Computed values

Compound	Symmetry	System	Method	Result
ordered Ta₀.₂₅Nb₀.₇₅W	Pmmm	Mo incorporated on the W sublattice (Mo_W) (next to 8 Nb), Mo doping level: 25%	DFT (r2SCAN)	electronic density of states near the Fermi level (within about 0.4 eV) 0.715 states/eV per atom
Y₂Pd₉Te	P4/mmm	Bi incorporated on the Y sublattice (Bi_Y), 1/4 substitution	BEEF-vdW	electronic density of states near the Fermi level (within about 0.4 eV) 0.485 states/eV per atom
TiTaRu₂	Cmmm	vanadium incorporated on the Ti sublattice (site 2 of 2), 1/6 substitution	DFT-PBEsol	substitutional energy 1.25 eV
RuAgF₆	P3̄1c	Fe incorporated on the Ru sublattice (Fe_Ru), 1/6 substitution	DFT-PBEsol	total spin magnetic moment of the cell 18 μB; largest local magnetic moment (spin contribution) 2.423 μB